* V3B4 (Immm, no. 71), (011) top surface, current in that plane and perpendicular to [100], single crystal with fully diffuse surfaces: r2SCAN + a Boltzmann size-effect model (remark: not checked against measurements; its bulk resistivity comes from a calculation that missed its lab check) line resistivity at 295 K (5 nm CD, aspect ratio 1) 29.9 μΩ-cm, line resistivity at 295 K (10 nm CD, aspect ratio 1) 20.0 μΩ-cm, line resistivity at 295 K (20 nm CD, aspect ratio 1) 15.1 μΩ-cm
* hydroxylated α-cristobalite SiO2(101) (single silanols, 4.9 OH/nm²), band of the symmetric Si-C stretch of CH3 bonded to Si (mixed with the Si-N stretch of N bonded to two C and Si; one mode per cell) at the reacting site after the step O-H* + SiMe2(NMe2)2 → O-SiMe2(NMe2)* + HNMe2, 1.6 nm² cell: r2SCAN+rVV10 (remark: the product may have lower forms; less sure, as it couples to atoms that were held) proportion of the band due to the named motion 26 %
* gas-phase reaction TiF2Cl2 → TiFCl2 + F: r2SCAN-D4//PBE0-D3(BJ) bond dissociation enthalpy, ΔH_298 565.6 kJ mol⁻¹
* free-standing (111) slab of polar orthorhombic (Pca21) HfO2 with 5 cation layers, polar axis c, with 2 × (O replaced by 2 F) on each face per 45 Å² cell: r2SCAN+rVV10 (remark: not checked against measurements; it may have no barrier to the lower form; only metastable; the k-mesh can miss a band edge) Eea relative to the bulk conduction-band edge (positively polarised face) 3.26 eV, electron affinity from the bulk CBM at the negative polar surface 4.92 eV